Computed values

We ran HSE06 on Hf2NbC3 (space group P-3m1) (+1.6% uniaxial strain along [0001], other dimensions held) and found that its lowest ω_opt(Γ) (< 0 if imaginary) is 114.6 cm⁻¹.